| crystal | symmetry | case | theory | remark | enthalpy of formation [eV atom⁻¹] |
|---|---|---|---|---|---|
| monoclinic PbSnS₂ | No. 12 | - | PBEsol | doubtful: it relaxed to a cell whose proportions differ from the given one's by over 8% | -0.51 |
| monoclinic Nb₂WSe₆ | No. 12 | - | PET-MAD-S 1.6 (machine-learned potential) | doubtful: it includes the strain energy of another functional's geometry | -0.79 |
| orthorhombic Ti₂TaSi₆ | No. 21 | - | r²SCAN+D3(BJ) | - | -0.58 |
| Cu4PdO8 | F-43m | - | r²SCAN | - | -0.34 |
| monoclinic Al₂SeSTe | No. 9 | - | r²SCAN | - | -0.96 |
| orthorhombic Nb₂WSi₆ | No. 21 | - | r²SCAN+SOC | doubtful: it includes the strain energy of another functional's geometry | -0.43 |
| orthorhombic BeZn₂Te₃ | No. 44 | - | PBEsol | - | -0.38 |
| orthorhombic Hf₃Zr₅O₄ | No. 44 | - | MACE-MPA-0 (machine-learned potential) | - | -1.85 |
| orthorhombic Sc₈Bi₃SbS₄ | No. 42 | - | PET-OMAD-S (machine-learned potential) | - | -1.31 |
| SrPd2Sb | Pnma | - | OFR2 | doubtful: it includes the strain energy of another functional's geometry | -0.78 |
| monoclinic Li₃Al₂GaS₆ | No. 8 | - | PBEsol | - | -1.13 |
| cubic Ca₂RuH₆ | No. 225 | - | PBEsol | - | -0.67 |
| cubic HfFeIrGa | No. 216 | - | MS0 | doubtful: it includes the strain energy of another functional's geometry | -0.71 |
| hexagonal Sc₆IrTeSe | No. 190 | - | PBEsol | - | -0.92 |
| rhombohedral Fe₂Co₂Ge | No. 166 | - | MACE-MPA-0 (machine-learned potential) | - | -0.11 |
| monoclinic TaAt₄ | No. 12 | - | PET-MAD-S 1.6+D3(BJ) (machine-learned potential) | - | -0.45 |
| Fe8S4TeSe3 | I4mm | - | r²SCAN-L | doubtful: it includes the strain energy of another functional's geometry | -0.29 |
| orthorhombic TaTi₃Ru₂Rh₂Co₄Al₄ | No. 42 | - | PBEsol | - | -0.71 |
| Na2TcI6 | R-3 | - | HSE06 | doubtful: it includes the strain energy of another functional's geometry | -0.62 |
| trigonal Pd₂AuAgSn₄ | No. 164 | - | LDA | doubtful: it includes the strain energy of another functional's geometry | -0.27 |
| monoclinic Sr₄SnPbS₆ | No. 5 | - | r²SCAN | - | -1.82 |
| orthorhombic ZrHf₃TaCo | No. 44 | - | GAM | doubtful: it includes the strain energy of another functional's geometry | 0.04 |
| orthorhombic TaMoS₃Se | No. 26 | 2D sheet, 1-layer | r²SCAN | doubtful: it includes the strain energy of another functional's geometry | -1.02 |
| rhombohedral Mg₂HfGeO₆ | No. 146 | - | SevenNet-0 (machine-learned potential) | - | -2.66 |